{"compound": "Cd3Hg2Se2Te3", "space_group": "Cm", "system": "V substituting for Cd (next to 4 Te), 1 in 9", "method": "DFT-HSE06", "remark": "doubtful", "theoretical widest gap near the Fermi level [eV]": 0.308}
{"compound": "InSc2Mg", "space_group": "Fm-3m, No. 225", "system": "Zn-for-Mg substitution, 1 out of 8", "method": "DFT-r2SCAN", "lattice constant a [Å]": 7.072, "mean distance from the doped site to its 8 nearest neighbours [Å]": 2.953, "change in volume per atom [%]": -1.043}